compound, symmetry, case, method, zero phonon line (electron capture at charge +1) [eV], relaxation energy (electron capture at charge +1) [eV], mean phonon energy (electron capture at charge +1) [meV], lower bound on the Huang Rhys factor (electron capture at charge +1), classical barrier to nonradiative capture (electron capture at charge +1) [eV], emission peak if radiative (electron capture at charge +1) [eV]
ordered Ga0.875Al0.125As, F-43m, "Ga-site Nb, an ordered alloy, on the 4a site with 4 As neighbours at a mean 2.46 Å", HSE, 1.15, 0.11, 27, 4.0, 2.48, 1.04